First-principles data

compound & space group & functional & net magnetization [μB/atom] \\
\hline
Y3MoN5 & Pnma & DFT-HSE06 & 0.0 \\
TiTaO₃ & Pmn2₁, #31 & r2SCAN+U & 0.0 \\
InMoO₄(O₂) & P2₁/m, #11 & r2SCAN+rVV10 & 0.0 \\
AuRuO₂ & R-3m, #166 & DFT-r2SCAN & 0.2 \\
GaAlTeSe₂ & Cc, #9 & rev-vdW-DF2 & 0.0 \\
Te₂S₅ & P-1, #2 & r2SCAN+rVV10 & 0.0 \\
InAlO & Imma & DFT-r2SCAN & 0.0 \\
ZnHfN & P3m1, #156 & DFT-r2SCAN & 0.0 \\